Computed values

Lanthanum substituting for zirconium in ZrHfO4 [No. 7] (polar orthorhombic phase, Hf and Zr in alternate (001) planes, charge 0, spin 1/2, about C1 symmetry, nucleus: Hf with 7 O at 2.02 to 2.27 Å, 4.02 Å from the atom with the most spin) was studied in r2SCAN on HSE06 geometries (remark: a lower, rearranged state exists), where its integrated spin magnetization in the atom's Voronoi volume equals 0.007 electrons.
Within rev-vdW-DF2, the fragmentation of an adsorbed star-shaped C4 cluster into adsorbed CCC and a carbon adatom on aluminum-terminated Al3Ta(110) (star-C4: three bare carbon atoms around a fourth) is found to have a C–C distance at the transition state (breaking bond) of 2.07 angstrom, an abs(ν_imag) at the TS, rigid slab of 467 cm^-1 and a zero-point energy contribution to the forward activation barrier of -0.06 eV.
F on O's site next to Na on Zn's site in wurtzite ZnO [P63mc] (charge 0, atom: O with 3 Zn at 1.91 to 1.92 Å and 1 Na at 2.16 Å, 2.2 Å from the defect) was studied in PBEsol ΔSCF on r2SCAN geometries (remark: such values missed their lab check), where its O 1s core-level shift (CLS) referenced to the ideal bulk crystal equals -0.70 eV.
Within ωB97M-V//ωB97X-D3(BJ), gaseous Zn(OH)(Me-amd) (name: (N,N'-dimethylacetamidinato)(hydroxo)zinc) (remark: not checked against measurements) is found to have a vertical ionisation energy (VIE) of 7.84 eV and an adiabatic ionization potential of 7.63 eV.
Within optB88-vdW//r2SCAN+rVV10, the reaction [S]* + Hf(MeCp)2Me(OMe) → Me* + [S]Hf(MeCp)2(OMe)* (Hf(MeCp)2Me(OMe) = methoxo(methyl)bis(methylcyclopentadienyl)hafnium) at a full inhibitor layer of butanethiol (bound by BuSH → C4H9* + S* + ½ H2; 2.7 per nm²) on bare W(110) (1.48 nm² cell) (remark: not checked against measurements; from a constrained structure, not a true saddle) is found to have an apparent activation energy relative to the separated reactants of 0.17 eV and an activation energy from the adsorbed state of 1.30 eV.
Within r²SCAN, 1/2[1-10](111) slip in SiC [No. 216] (on the shuffle plane) is found to have a magnitude of the slip vector of 3.080 angstrom.
Within PBE0-D3(BJ), the gas-phase reaction W(C2Me2)(CO)5 → W(CO)5 + butyne (C2Me2: 2-butyne, butyne: 2-butyne) is found to have a reactant W-C distance to the leaving group of 2.426 angstrom, a total Wiberg-Mayer bond index to the leaving ligand of 0.50, a Bader charge of the leaving ligand in the reactant of -0.02 e and an unrelaxed electronic dissociation energy of 177 kJ/mol.
A Hf atom (in C11H24HfN3; bonded to 3 N and 5 C, and to 2 O of the surface) of reacted HfCp(NMe2)3 (split into C9H17HfN2 (on O) and C2H7N (with H from the slab, with no bond to the surface)) on amorphous HfO2 with 6.7 OH per nm² (coverage 0.84 per nm²) was studied in HSE06 ΔSCF on r2SCAN+rVV10 geometries (remark: its lab check passed, but had no case like this; one small patch, and a learned potential made the glass; its calibration, in a metal, may not carry over; other products may be lower; less sure for a transition metal in a compound), where its Hf 4f7/2 binding energy (referenced to the vacuum level of the adsorbate-free surface, calibrated to one measured line) equals 19.93 eV.